First-principles data

We ran MACE-MPA-0 (machine-learned potential) on Ga7AlSb3As5 in Cm (remark: without LO-TO splitting) and found that its maximum zone-center phonon frequency (no LO-TO splitting) is 313 1/cm.

We ran r2SCAN on Al2BP3 in P3m1 and found that its formation energy is -0.4 eV atom⁻¹.

We ran GW (G0W0 from PBEsol) on cubic zirconia in Fm-3m and found that its calculated band gap is 4.8 eV. In experiments on it, the band gap is 5.8 eV (cubic fluorite, indirect).

When CdMgC2S6 in R-3 (+1% (0001) biaxial strain) is calculated with r2SCAN, the cell parameter a is 5.999 angstrom, the c is 18.66 angstrom, the density is 3.024 g/cc, the average nearest-neighbor distance ⟨dNN⟩ is 1.898 angstrom, the shortest Mg nearest-neighbour distance is 2.604 angstrom and the d_max from Mg to its first coordination shell is 2.604 angstrom.

We ran WC on Sc3Ga2AlN6 in P3m1 (+3% (0001) biaxial strain) and found that its orientationally averaged effective hole mass (harmonic average) is 2.070 m_0.

When SbTaCl8 in Cmmm (at 2 gigapascals) is calculated with PBE+D3(BJ), the orientationally averaged effective hole mass (harmonic average) is 0.773 m_0.

We ran PBE on ordered Mg0.5Zn0.5Se in P3m1 and found that its calculated band gap is 1.6 eV.

When TiSiC2 in P3m1 (under uniaxial strain of -1.6% in the [1-100] direction) is calculated with MACE-MPA-0 (machine-learned potential), the volume is 12 Å3/atom.